Calculated properties

HSE06 predicts that margarosanite (Ca2PbSi3O9) has a computed direct band gap of 5.78 eV.
HSE06 predicts that Rb3GeO3(NH2) in P-1 has a computed direct band gap of 4.79 eV.
HSE06 predicts that pyrochlore Sm2Zr2O7 (remark: 4f levels left out) has a computed direct band gap of 4.88 eV.
r2SCAN gives Li2Ga2GeS6 in Fdd2 a computed direct band gap of 3.14 eV. Experiment gives it a band gap of 3.36 eV (orthorhombic, approximate).